With DFT (r2SCAN), we obtain for Ba2Nb2Se2OF2 [I4/mmm] a formation energy of -2.4 eV per atom.

Calculations on ZnGeO3 [Amm2] with revTPSS yield a formation energy of -1.5 eV per atom.

Calculations on Au7Zn [Fm-3m] with PET-OMAD-S (machine-learned potential) yield a formation energy of -0.1 eV per atom.

Calculations on Na3AsS4 [I-43m] with hybrid DFT (HSE06) yield a formation energy of -0.8 eV per atom.

Calculations on K6OPo2 [P-3m1] with DFT-PBEsol yield a formation energy of -1.0 eV per atom.

Calculations on AlB2-type MnB2 with DFT-PBEsol yield a formation energy of -0.3 eV per atom. In experiments on it, the formation enthalpy is -94.2 kJ/mol (298 K).

With r2SCAN+D3(BJ), we obtain for BaB2HfO6 [R-3c] (remark: doubtful: it includes the strain energy of another functional's geometry) a formation energy of -3.2 eV per atom.

Calculations on Hg2Zn2STe2Se [Pm] with DFT (r2SCAN) yield a formation energy of -0.4 eV per atom.

With SevenNet-l3i5 (machine-learned potential), we obtain for La2Y2Sn2O [I4/mmm] a formation energy of -1.4 eV per atom.

Calculations on ZrTi2S2Se4 [P3m1] with rVV10 yield a formation energy of -1.3 eV per atom.

Calculations on Pb3Nb2O8 [R-3m] with DFT-PBEsol yield a formation energy of -1.9 eV per atom.

Calculations on KNaLiVSe4 [I-4] with r2SCAN-L yield a formation energy of -1.1 eV per atom.